Y- and Ta-codoped o-Hf0.5Zr0.5O2 (Pca2₁), Y at 12.5% and Ta at 12.5% of the cation sublattice, unstressed, a single quasi-random Hf12Zr12Y4Ta4O64 supercell, uniform P reversal in which polar and spacer layers trade places | DFT-LDA (remark: not checked against measurements) | energy difference between the reversed and initial states at fixed dopant positions: -7.2 meV per formula unit | P_s along c (ΔP/2): 55.6 μC/cm²
gas-phase reaction MoO2Cl2(NH2Me) → MoO2Cl2 + MeNH2 | CCSD(T)//PBE0-D3(BJ) | bond dissociation enthalpy (BDE) at 298 K: 90.6 kJ mol⁻¹
AlOF in amorphous form, top Al atom (originally bonded to 4 F and 2 O) carrying 2 PMe3, with surface reconstruction, 1.39 nm² surface cell | r2SCAN+rVV10 (remark: a state may be metastable; one site of one small amorphous model) | Bader charge q of the aluminum atom: 2.52 e | total Bader charge of the ligands: 0.19 e | outward relaxation of the Al atom: 1.78 angstrom | shortest aluminum–surface bond length: 1.82 angstrom | CN of Al to the surface (remaining bonds, excluding ligands): 4
monoclinic HfO2, Co-on-Hf substitution, charge +1, spin 1, about C1 symmetry, nucleus: Co with 6 O at 1.83 to 2.06 Å, part of the defect and with the most spin | DD-PBE0 on HSE06 geometries (remark: a lower, rearranged state exists; the ground state is unsure) | Voronoi atomic spin population ρ: 1.195 electrons
amorphous In-Ga oxide (In:Ga = 1:2), Ga atom (bonded to 5 O; to 6 O without the defect; 3.74 Å from the defect) at an O vacancy (charge 0; the missing O was bonded to 1 In and 2 Ga; nearest metals Ga at 1.6 Å, Ga at 1.8 Å, In at 2.2 Å, Ga at 3.2 Å and Ga at 3.5 Å) | LAK on r2SCAN geometries (remark: such values missed their lab check; a learned potential made the glass) | nuclear quadrupole coupling constant C_Q of ⁷¹Ga: -22.3 MHz
AlF2I* → AlFI* + F* on Al/Rh-terminated RhAl(110) | harmonic transition-state theory on rev-vdW-DF2 (remark: this method missed its lab check on barriers) | base-10 logarithm of the reactive sticking coefficient at 300 °C: 0.0
reaction TiCl3(NH3)(g) + e⁻ → TiCl3(g) + NH3⁺(g) + 2e⁻ | r2SCAN-D4//ωB97X-D3(BJ) (remark: not checked against measurements) | thermochemical threshold E_th(0 K): 11.10 eV
breaking of the Mo–O bond in the MoO3 model compound MoO2(OH)-OMoO2OH by the HO2⁻ ion (its O–O bond remaining unbroken) under aqueous conditions, 3 additional explicit H₂O, etchant at 1 mol L⁻¹, path starting with binding of the new group at the metal center | ωB97M-V/C-PCM//B3LYP-D4 (remark: this method missed its lab check; the vibrations don't confirm a saddle; the metal has fewer neighbors than in many solids, so may react far more easily than its film; the metal may hold too few waters; ωB97M-V's barriers on metals are below measured ones; forms with a further bridge, which can be much lower, were left out) | activation free energy at 25 °C (largest rise from the reactants or any earlier minimum): 43.3 kJ mol⁻¹ | lg(k/s⁻¹) per bond from Eyring theory at 25 °C and c(etchant) = 1 mol/L: 5.2
a single Co adatom on Co(0001) with Bi in a quarter of its top layer | RPBE (remark: the adatom is metastable, as it's lower once it enters or rearranges the surface; the added element's arrangement is assumed) | energy change on exchange with a surface atom: -1.591 eV
gaseous Si(OSiH3)3(SiCl2(CH2CH2CH3)) | ωB97X-D3(BJ) | electric dipole magnitude: 1.89 D
O on N's site in a stack of monoclinic HfO2(010) between TiN(001) electrodes with 3.7 more O per nm², topmost electrode plane facing the oxide at interface 1, 5 Ti ligands, N_s = 9.4×10¹³ cm⁻² | DFT (PBEsol) (remark: one site in one model; not checked against measurements) | defect formation energy, E_F set by the metal electrode, μ from the total energies of the O2 and N2 molecules: -2.32 eV
Y5Ni2Bi (I4/mcm), crystal structure from r2SCAN | LAK | ρ₀λ product along a (constant mean free path approximation): 30.6 ×10⁻¹⁶ Ω m² | ρλ along the c axis at constant λ: 29.5 ×10⁻¹⁶ Ω m² | ρλ product (constant mean free path, from the direction-averaged conductivity): 30.2 ×10⁻¹⁶ Ω m²
gas-phase fragmentation of GeH3(NCO)⁺ to H⁺ and neutral GeH2(NCO) | ωB97M-V//ωB97X-D3(BJ) (remark: not checked against measurements) | fragmentation energy at 0 K: 6.57 eV
CHCCHC on the (0001) surface of ruthenium | r2SCAN+rVV10//rev-vdW-DF2 (remark: the same calculation in rev-vdW-DF2 missed its lab check) | formation energy w.r.t. CH4(g) + H2(g): 4.09 eV
(10-10) WAl5 surface (P6_322), outer planes as cut: Al3W/Al4/Al3W/Al2 at depths of 0.0/1.4/2.9/4.2 Å | rev-vdW-DF2 (remark: not checked against measurements) | specific surface energy: 2.14 J m⁻²
antipolar Pbca HfO2 co-doped with 3.12% Gd on the cation sublattice and 1.56% F on the anion sublattice, zero external stress, random alloy modelled by one Hf31GdO63F SQS | HSE06 on r2SCAN+rVV10 geometries (remark: not checked against measurements; 4f levels left out) | calculated VBM–CBM gap (counting any defect levels): 6.02 eV
gas-phase dissociative ionization e⁻ + MeSO3H → CH3SO3 + H⁺ + 2 e⁻, parent molecule: methanesulfonic acid | PBE0-D3(BJ)//ωB97X-D3(BJ) (remark: not checked against measurements) | thermochemical threshold E_th(0 K): 17.99 eV
Si2H6(a) + F(a) → SiH3SiH2(a) + HF(a) on tetragonal WSi2(112) (Si-terminated) | optB88-vdW//rev-vdW-DF2 (remark: the same calculation in rev-vdW-DF2 missed its lab check) | E_a relative to separately adsorbed reactants: 2.02 eV
bare TiN(100) versus amorphous SiO2 with 4.1 OH per nm², initial uptake of tricarbonyl(trimethylenemethane)ruthenium after the inhibitor butylphosphonic acid (100 Pa; a full layer wherever it stays), precursor at 10 Pa | transition-state theory on r2SCAN+rVV10 (no better than guessing on published processes) (remark: this method missed its lab check on sticking probabilities; first steps on ideal surfaces, not a film's selectivity; one patch of a glass that a learned potential made; the reference surface relaxed to a lower form; the slab has a lower form; this approach missed its lab check on selectivity; uptake on SiO2 may be too high; uptake on TiN(100) may be too low) | log10 of the uptake rate on TiN(100) over that on SiO2 at 150 °C: -92.0 | log10 of the uptake rate on TiN(100) over that on SiO2 at 250 °C: -74.6 | log10 of the uptake rate on TiN(100) over that on SiO2 at 350 °C: -62.7
amorphous InGaZnO4 (cooled at 3 K/ps), O atom (neighbours Ga at 1.80 Å (which has 3 O), Ga at 1.83 Å (4 O), Zn at 2.01 Å (4 O); 2.52 Å from the defect) at an O vacancy (charge +1; the missing O was bonded to 3 Ga; nearest metals Ga at 1.9 Å, Ga at 1.9 Å, Ga at 2.2 Å, Ga at 2.9 Å and Zn at 3.4 Å) | HSE06 on r2SCAN geometries (remark: not checked against measurements; a learned potential made the glass; this form is never the stable one in HSE06) | ¹⁷O Fermi contact term: -44.0 MHz | ¹⁷O hyperfine principal value (smallest in magnitude): -31.0 MHz | principal value of A(¹⁷O) with the second-largest magnitude: -31.8 MHz | principal ¹⁷O HFCC (largest in magnitude): -69.2 MHz
isolated Ir adatom at an Ta-alloyed B-type step edge on Ir(111) (Ta in alternate edge sites) | r2SCAN+rVV10 (remark: this method missed its lab check on barriers; the added element's arrangement is assumed) | E_a for hopping on the upper terrace: 0.452 eV | hopping activation energy along the base of the step: 1.143 eV | descent saddle-point energy for the hop mechanism, relative to the upper-edge adsorption site: 0.445 eV | excess energy of the hop-down transition state over the terrace-hop transition state: -0.585 eV
rearranged configuration of a-Ta2O5 with surface OH after HF adsorption at 3.1 molecules/nm², reaction HF(g) → HF(surface, split or whole), cell area 1.27 nm² | HSE06//r2SCAN+rVV10 (remark: not checked against measurements; one patch of a glass that a learned potential made) | coverage-averaged reaction energy, 0 → this coverage: -1.24 eV | interval-averaged reaction energy (coverage from 1.6/nm² to the current coverage): -1.25 eV
tetragonal (P42/nmc) phase of ZrO2 doped with Gd on 12.5% of cation sites, with 3.12% of the O sites vacant for charge compensation, lattice-matched to the polar phase's (111) plane under -2% biaxial strain, own minimum-energy orientation, cation disorder from a single Zr28Gd4O62 SQS | r2SCAN meta-GGA (remark: not checked against measurements; the tetragonal cell is distorted, and is tetragonal only on average) | mean optical dielectric constant: 4.94
α-quartz SiO2 (P3221), interstitial Be, in the lowest form on its migration path | HSE06 hybrid DFT (remark: not checked against measurements) | relaxation volume (charge state +2, electron reservoir at the VBM): -3.8 Å³ | relaxation volume in charge state +2 with the Fermi level at the conduction band minimum: 29.8 Å³